Crystal; Symmetry; Case; Theory; Remark; Q with thermal equilibrium vacancies (Rh-rich limit) [eV]; Q with thermal equilibrium vacancies (Al-rich limit) [eV]
rhodium aluminide (RhAl); Pm3̄m; vacancy-assisted ruthenium migration, starting from Ru on Al's site and a vacancy of Al, whose lowest pair has Ru moved to Rh's site, rich limits set by the pure elements or spontaneous vacancies, ignoring other compounds; DFT-r2SCAN; "this method missed its lab check; an upper bound; diffusion in real samples may be far faster"; 2.04; 3.82